compound; space group; method; bulk elastic modulus [GPa]
Ag2CdSnTe4; I-42m; PET-MAD-S 1.6+D3(BJ) (machine-learned potential); 43
Al2GeSe; I-42d; DFT (PBEsol); 60
K2SrMgBi2; P-4m2; PBE0; 18
Hf3AgCu2; P4/mmm; DFT (PBEsol); 136